Computed values

Task: estimate the r2SCAN+D3(BJ) result for Tl$_6$Al$_5$GaS$_3$Se$_9$ [No. 157].
Answer: alloy formation enthalpy from the P3m1 parent compounds Tl$_2$Ga$_2$SSe$_3$ and Tl$_2$Al$_2$SSe$_3$ -2.861 meV atom⁻¹

Q: What does DFT-PBEsol give for a neutral vacant Al site (site 3 of 3) in GaAlSb$_2$ [No. 156] (36-atom simulation cell)?
A: The calculated E$_{LUMO}$ − E$_{HOMO}$ is 0.000 eV.

Task: estimate the DFT-PBE result for YAl3P3N [Cm].
Answer: mean atomic volume 19.9 Å³/atom

Q: What does DFT-PBE give for LaAuO$_2$ [No. 166] (remark: doubtful)?
A: The minimum interatomic distance is 2.024 Å.

Q: What does r2SCAN+D3(BJ) give for a sheet of 4H-SnS$_2$ (2-layer-thick film)?
A: The ionization potential (IP) is 7.04 eV.
In the lab, SnS2 (P-3m1) shows an ionisation energy of 6.54 eV.

Q: What does DFT-r2SCAN give for N-site C (site 1 of 2) in beta-Si$_3$N$_4$ (sublattice concentration 1/16)?
A: The calculated E$_{LUMO}$ − E$_{HOMO}$ is 1.185 eV.

Task: estimate the DFT-PBE result for the (110) surface plane of TiTaNbC$_3$ [No. 107] (4.4 Å thick).
Answer: mean nearest-neighbour distance 2.146 Å, film thickness t from the outermost nuclear positions 2.291 Å and minimum interatomic distance 2.137 Å

Q: What does DFT-PBEsol give for a neutral C vacancy (site 3 of 6) in HfSiC2 [P3m1] (36-atom cell)?
A: The calculated largest energy gap near the Fermi level is 0.688 eV and the calculated E$_{LUMO}$ − E$_{HOMO}$ is 0.000 eV.

Q: What does DFT-PBEsol give for LaScNb$_2$O$_8$ [No. 82] (remark: doubtful)?
A: The CBM effective mass is 4.28 m₀.

Task: estimate the DFT-PBE result for a neutral vacant Sc site in ScCl$_3$ [No. 148] (32-atom supercell at +1.5% (0001) epitaxial strain).
Answer: cell spin magnetic moment 3 μB and largest single-site spin moment (m$_{max}$) 0.508 μB

Q: What does PBE+D3(BJ) give for the (11-20) surface plane of CdHgTe$_2$ [No. 156] (4.6 Å thick) (remark: doubtful: it includes the strain energy of another functional's geometry)?
A: The surface energy is 0.36 J m⁻².

Task: estimate the rev-vdW-DF2 result for a sheet of H2NiO2 [P-3m1] (2 layers).
Answer: largest single-site spin moment (m$_{max}$) 1.584 μB